## HfF₄ (100), ligand transfer F* + Sn(CH3)4 → CH3* + SnF(CH3)3, which hands CH3 to a top Hf atom (originally bonded to 6 F), 1.52 nm² supercell
r2SCAN+rVV10 results
Bader charge of the reacting Hf atom in the activated complex: 2.82 e
Bader charge of the reacting F atom in the activated complex: -0.74 e
Bader charge of the reacting Sn atom in the activated complex: 1.67 e
Bader charge of the reacting C atom in the activated complex: -0.44 e